Simulation summary

1. BN (boron nitride) (F-43m), N_B, trigonal C_3v center, charge q = +1: RPBE at r²SCAN's lattice mean separation of the defect's nitrogen atom from 3 neighbouring nitrogen atoms 1.470 Å